PBEsol predicts that monoclinic O2Zr (biaxial ε∥ = -1%, (001) plane) has a strain energy per atom of 2.992 meV per atom and a mean biaxial stress (tension positive) of -4.076 GPa.

MACE-MPA-0 (machine-learned potential) gives trirutile CoO6Ta2 (ε = +1.5% along [100], all other strain components zero) a strain energy per atom of 1.902 meV per atom and a uniaxial stress (tension positive) of 3.410 GPa.

r²SCAN gives MoN6Nb2Ta2V (No. 174) (under uniaxial strain of +3% in the [0001] direction) a strain energy per atom of 16.04 meV per atom and a uniaxial stress (tension positive) of 15.18 GPa.

SevenNet-0 (machine-learned potential) predicts that the molybdenum nitride MoN (No. 194) (under uniaxial strain of -0.8% in the [11-20] direction) has a strain energy per atom of 0.507 meV per atom and a uniaxial stress (tension positive) of -2.027 GPa.